Calculated properties

## RbBaTaS$_4$ in Pnma
r²SCAN+rVV10 results
shear modulus: 12 GPa
Young's modulus of elasticity: 31 GPa